First-principles data

Formula	Symmetry	Method	Result
RuIr3	#187	WC	density of states within about 0.4 eV of the Fermi energy 1.014 states/eV per atom
Ti2Nb2CN3	#99	SCAN+rVV10	density of states within about 0.4 eV of the Fermi energy 0.424 states/eV per atom
Ti2TaIr	#123	PBEsol+DMFT	largest paramagnetic-state d-shell local moment at long times 0.113 μ_B; largest instantaneous d-shell moment m_inst 1.593 μ_B; quasiparticle mass renormalization 1.093
CsCuF3	#140	DFT-PBEsol	density of states within about 0.4 eV of the Fermi energy 0.217 states/eV per atom